- (1 0 1) Al3Nb surface (space group I4/mmm), outer planes as cut: Nb/Al/Al/Al at depths of 0.0/0.9/1.8/2.6 Å, axes: 3.8 × 3.8 × 8.6 Å: r²SCAN+rVV10//rev-vdW-DF2 (remark: not checked against measurements) vacuum work function 3.33 eV
- aqueous half-reaction [MoO(OH)2(H2O)3]⁺ + e⁻ ⇌ [Mo(OH)4(H2O)2]: r²SCAN-D4/SMD//B3LYP-D4 with no outer waters and a literature proton hydration energy (remark: the same calculation in ωB97M-V/SMD missed its lab check; the method's mean absolute error on like measurements is 0.26 V) standard electrode potential vs SHE -0.62 V
- copper interstitial in amorphous HfSiO4, charge q = +1, average of all cells: PBEsol on r²SCAN geometries (remark: not checked against measurements; a learned potential made the glass) energy barrier to migrate 10 Å from the most stable site 1.04 eV
- pair of neutral As and Se atoms in vacuum, ΔE = E_pair − ΣE_atom, lowest electronic state identified: scalar-relativistic ωB97M-V (remark: not checked against measurements) V(r = 0.6 Å) 1014.9 eV, V(r = 0.7 Å) 568.5 eV, V(r = 0.8 Å) 326.4 eV, V(r = 0.9 Å) 197.7 eV, V(r = 1 Å) 124.8 eV, V(r = 1.1 Å) 80.32 eV
- the reactant complex of the gas-phase reaction Al(CH3CH(CH3)O)(CH3)2 + Si(OOH)(OSiH3)3 → Al(OOSi(OSiH3)3)(CH3)2 + CH3CH(CH3)OH, singlet; second reactant: a molecular model of a hydroperoxide; surface modeled: silica: PW6B95-D3(BJ)//ωB97X-D3(BJ) (remark: not checked against measurements) H_rel (298 K, separated reactants as zero) -113.6 kJ mol⁻¹
- ZnMe2 adsorbed on hydroxylated wurtzite ZnO(10-10), with 3.0 terminal OH, 3.0 bridging OH and 3.0 H2O per nm², molecularly adsorbed at 0.75 per nm²: r²SCAN+rVV10 q_ads (Bader, net) -0.01 e, ΔE_vac on adsorption 0.35 eV
- C dangling bond (three Si back bonds) near the interface of SiO2 with the polar faces of 4H-SiC, 0.8 Å into the 4H-SiC from interface 2, the C face, (000-1), of 4H-SiC against SiO2, total charge 0, reaction: C-F + H2O → C-OH + HF: HSE06 + transition-state theory with a kT/h prefactor (remark: one path at one site in one model; not checked against measurements) log10 of the reverse-reaction rate per second with zero-point vibrational energy correction, 125 °C -36.5, log10 of the reverse-reaction rate per second with zero-point vibrational energy correction, 400 °C -16.1
- GaF3(01-12) surface at a six-coordinate site, reaction Ga* + 3 F* + 2 HCl(g) → Ga vacancy + GaFCl2(g) + 2 HF(g) at a top Ga atom (originally bonded to 6 F), 2.01 nm² supercell: HSE06-D3(BJ)//r²SCAN+rVV10 (remark: r2SCAN+rVV10 missed its lab check on which materials etch) overall energy of reaction per atom etched 3.19 eV
- CaCu2Si2 (space group I4/mmm): TASK (remark: not checked against measurements) S_F, summed over both spins 24.6 Å⁻², Fermi velocity averaged over the Fermi surface 9.31 ×10⁵ m/s, density of states at the Fermi level 0.270 states/(eV atom)
- Ti(cyclo[CCHCHCHCHCH])(C6H6) adsorbed on Si-terminated C54-TiSi2(111) precovered with 15.4 Si per nm², supercell area of 1.82 nm²: rev-vdW-DF2 (remark: this method missed its lab check on clean surfaces; the surface itself rearranges; the layer rearranges into a lower form than its reference; the layer is metastable) ΔE_f (vs. Ti(s), CH4(g), H2(g)) 10.34 eV
- polar orthorhombic (Pca21) HfO2 with N on 3.12% of the anion sites and compensating vacancies on 1.56% of the O sites, (111) film at 0% biaxial strain, Hf32O61N2 cell: DFT (LDA) (remark: not checked against measurements) lattice constant a 5.189 Å, cell parameter b 4.979 Å, c lattice parameter 5.014 Å
- gaseous PH2(NHMe): PBE0-D3(BJ) dipole moment of the molecule, μ 1.58 D, HOMO level -7.04 eV, theoretical ε_LUMO − ε_HOMO 6.73 eV, zero point energy 189.9 kJ mol⁻¹, standard-state entropy at 298 K 293 J/(mol K), wavenumber of the strongest IR-active mode in the harmonic approximation 2290 cm^-1